| Formula | System | Functional | Remark | EB(Al 2p3/2) − EB(substrate Al 2p3/2) [eV] |
|---|---|---|---|---|
| amorphous Al2O3 with 7.2 F per nm² | surface Al atom (bonded to F and 4 O, and to O of the adsorbate; 1.8 Å below the adsorbate-free surface's top heavy atom) beside intact adsorbed CoCp(CO)2, coverage 0.90 per nm² | PBEsol ΔSCF on r2SCAN+rVV10 geometries | its lab check passed, but had no case like this; one small patch, and a learned potential made the glass; the surface is metastable, as it has a lower form; a bond of the surface opens | 0.54 |